[PBEsol] W5Ru3 (space group Cmmm): compression modulus = 320 GPa